Simulation summary

Within DFT (PBEsol), Pca2₁ ZrO$_{2}$:N (3.12% anion-site substitution, 1.56% of O sites vacant for charge compensation) (clamped to the polar phase's (111) plane at +2% biaxial strain, in its own lowest orientation, Zr32O61N2 cell) (remark: not checked against measurements) is found to have a relative energy (polar Pca2_1 film = 0) of 0.0 meV per formula unit.
Within transition-state theory on HSE06-D3(BJ)//r²SCAN+rVV10, the reaction SiH2* → SiH* + H* (decomposition of an adsorbed fragment; the group's H moves to a surface Si atom that is two bonds from its site) bridging the two atoms of one dimer (Si and Si) on otherwise clean Si(001)-2×1 with its in-plane lattice constant strained by +1.5% (2.44 nm² cell) (remark: r2SCAN+rVV10 missed its lab check on barriers; the path was followed in a higher electronic state) is found to have a log10 of k in 1/s for the activated step at a temperature of 400 °C of 4.3, a log10 of k in 1/s for the activated step at a temperature of 600 °C of 6.3, a log10 of k in 1/s for the activated step at a temperature of 800 °C of 7.6 and a log10 of k in 1/s for the activated step at a temperature of 1000 °C of 8.4.
Within hybrid DFT (HSE06), Y on Al's site next to Zr on Al's site in alpha-Al2O3 (space group R-3c) (charge 0, spin 1/2, about C3 symmetry, nucleus: Zr with 6 O at 2.05 to 2.16 Å, part of the defect and with the most spin) (remark: hardly checked against measurements for such a metal; the orbital term is left out, and may be large; the isotropic part lacks core polarization) is found to have a ⁹¹Zr anisotropic hyperfine coupling constant b (A∥ = a + 2b) of -16.8 MHz.
a shorted capacitor of wurtzite Al0.67Sc0.33N (0001) on Mo(110) and under W(110) (8 cation planes thick, ordered alloy with zigzag chains of the rarer cation, bcc Mo and bcc W strained to fit the film, abrupt single-domain model, polarized toward the top interface, planes counted from the interface that the polarization points away from) was studied in r²SCAN+rVV10 (remark: not checked against measurements), where its N(E$_{F}$) in cation plane 1 equals 0.042 per eV per cation, its N(E$_{F}$) in cation plane 2 equals 0.0044 per eV per cation, its N(E$_{F}$) in cation plane 3 equals 0.00055 per eV per cation, its N(E$_{F}$) in cation plane 4 equals 9.2e-05 per eV per cation, its N(E$_{F}$) in cation plane 5 equals 0.00023 per eV per cation and its N(E$_{F}$) in cation plane 6 equals 0.0011 per eV per cation.
Within PBEsol on r²SCAN geometries, low-density a-SiO$_{2}$ with one extra Ga atom (charge +2, Fermi level at mid-gap, mean over cells' lowest sites) (remark: not checked against measurements; the glass is a bond-switching model) is found to have a heat of solution relative to bulk Ga of 4.52 eV and a dissolution energy with respect to a free Ga atom of 1.46 eV.
adsorbed F$_{2}$ on an unsupported WS$_{2}$ monolayer (coverage 0.72 per nm², reacted: split into 2 × F (on S), 1 F-F bond opened) was studied in r²SCAN+rVV10 (remark: not checked against measurements; other products may be lower), where its ΔE$_{ads}$, reactive, from the gas phase (exothermic < 0) equals -1.78 eV.
Within hybrid DFT (HSE06), the point defect $\mathrm{Te_{O}}$ in m-hafnium oxide (charge +1, spin 1/2, on the O site with 3 Hf at a mean 2.08 Å, about C1 symmetry, nucleus: Hf with 6 O at 2.02 to 2.29 Å and 1 Te at 2.68 Å, 2.68 Å from the atom with the most spin) (remark: this charge is never the stable one; the isotropic part lacks core polarization) is found to have a ¹⁷⁷Hf Fermi contact hyperfine interaction of 95.4 MHz and a dipolar ¹⁷⁷Hf hyperfine coupling constant T (A∥ = a$_{iso}$ + 2T) of 12.0 MHz.
Within DFT (r2SCAN), an In atom (with a share of the trapped electrons; neighbours O at 2.14, 2.27, 2.28, 2.37 and 2.38 Å; nearest metal Zn at 2.76 Å; 1.83 Å from the defect) at an O vacancy (charge 0; the missing O was bonded to 2 In and 2 Zn; nearest metals Zn at 1.6 Å, Zn at 1.8 Å, In at 1.8 Å, In at 2.5 Å and Zn at 3.7 Å) in amorphous multicomponent oxide with In, Ga and Zn cations in a mole ratio of 3:1:1 (remark: such values missed their lab check, which had only other elements; a learned potential made the glass) is found to have a C_Q(¹¹⁵In) of 165 MHz and an EFG asymmetry parameter η of 0.35.
The reaction P=O + H2 → P(H)-OH of one molecule with one P=O bond in phosphorus-doped oxide (PSG) with 1 P per 8 Si (Si$_{32}$P$_{4}$O$_{74}$ cell) (at the bond with the lowest transition state found) was studied in r²SCAN+rVV10 (remark: barely checked against measurements; the glass is a bond-switching model; probably about 0.2 eV too low, to judge by coupled cluster on molecules), where its E$_{a}$ (from the molecule's lowest state next to the bond) equals 1.66 eV.
The point defect $\mathrm{Hg_{Si}}$ in zinc-blende Si$_{0.5}$Ge$_{0.5}$ (an ordered alloy, charge -1, spin 1/2, about Cs symmetry) was studied in r²SCAN on HSE06 geometries (remark: sensitive to the k-mesh), where its sum of Ge atomic spin populations equals 0.60 electrons, its sum of Hg atomic spin populations equals 0.11 electrons and its sum of Si atomic spin populations equals 0.29 electrons.
Within optB86b-vdW on r²SCAN geometries, scandium diffusing by the vacancy mechanism in gold (space group Fm-3m, no. 225) (on Au's site, paired with a vacancy of Au) (remark: the same calculation in r2SCAN missed its lab check on differences between solutes) is found to have a Q with thermal equilibrium vacancies of 1.55 eV and a Q at fixed vacancy concentration of 0.94 eV.
$\mathrm{He_{i}}$ diffusion in trinickel silicide (space group Pm-3m, no. 221) was studied in r²SCAN+rVV10 + harmonic transition-state theory on rescaled r²SCAN geometries and vibrations (remark: not checked against measurements; most of the impurity would be trapped at vacancies, so a measured diffusivity would be lower), where its log₁₀ D (D in m²/s) at 100 °C equals -12.4, its log₁₀ D (D in m²/s) at 400 °C equals -9.5, its log₁₀ D (D in m²/s) at 800 °C equals -8.1, its diffusion E$_{a}$ (local Arrhenius slope, 400 °C) equals 0.49 eV and its log₁₀[D₀/(m² s⁻¹)] at 400 °C equals -5.9.